Simulation summary

hybrid DFT (HSE06) predicts that the (010) surface of Na3In2CoO6 [C2/m] (14.1 Å film) has an electron affinity of 2.73 eV.

rev-vdW-DF2 predicts that the neutral point defect V$_{\mathrm{Se}}$ in PtSeTe [P3m1, #156] (27-atom cell) has an average outward displacement of the defect's nearest neighbors of 0.096 Å and a largest displacement magnitude among host-lattice atoms of 0.229 Å.

vdW-DF-C09 predicts that a CoNiSi$_{2}$(100) slab [Pmn2$_{1}$, #31] (6.3 Å film) has an electron work function of 4.64 eV.

DFT-LDA predicts that ZrTiGe2Si2 [F222] (remark: doubtful: it includes the strain energy of another functional's geometry) has a mixing energy relative to TiGeSi and ZrGeSi in the F222 structure of 30.47 meV/atom.

DFT (PBE) predicts that the point defect N$_{\mathrm{O}}$ in cubic SrTiO$_{3}$ (1 in 24) has a net magnetic moment of the simulation cell (spin only) of 1 Bohr magnetons and a highest spin moment of any atom of 0.691 Bohr magnetons.

DFT (r2SCAN) predicts that MoN [P6$_{3}$/mmc, #194] (remark: doubtful: it includes the strain energy of another functional's geometry) has an enthalpy of formation of -0.50 eV atom⁻¹. When MoN (phase not stated) is measured, the formation enthalpy is -70 kJ/mol.

DFT (r2SCAN) gives the neutral point defect S$_{\mathrm{Se}}$ (site 2 of 2) in Ge$_{2}$SSe$_{3}$ [C2, #5] (48-atom cell) an average outward displacement of the defect's nearest neighbors of -0.042 Å and a largest displacement magnitude among host-lattice atoms of 0.075 Å.

SevenNet-0 (machine-learned potential) gives MgSnPb$_{3}$Se$_{3}$Te$_{2}$ [Cm, #8] a volume per atom of 30.0 A^3/atom.

DFT (r2SCAN) gives the point defect Ti$_{\mathrm{Zr}}$ in ZrVN$_{2}$ [P$\bar{3}$m1, #164] (under -4.5% of biaxial strain in the (0001) plane (on the ordered crystal's own axes), 1 in 9) a DOS near E$_{F}$ (about ±0.4 eV) of 0.529 states/eV per atom.

hybrid DFT (HSE06) predicts that Sc$_{2}$InGaO$_{6}$ [R3, #146] (remark: doubtful: it includes the strain energy of another functional's geometry) has a mixing energy relative to ScInO$_{3}$ and ScGaO$_{3}$ in the R32 structure of -1.096 meV/atom.

r2SCAN+rVV10 gives a 2D form of Ge$_{2}$Sb$_{4}$SeTe$_{7}$ [Cm, #8] (2 layers) an avg. NN distance r$_{NN}$ of 2.936 Å, a thickness d from the bottommost to the topmost atom of 25.04 Å and a mean interlayer spacing ⟨d⟩ of 14.03 Å.

LDA (VWN) gives a sheet of 1T-CrTe2 [P-3m1] (4 layers) a net magnetization of 0.79 μB/atom.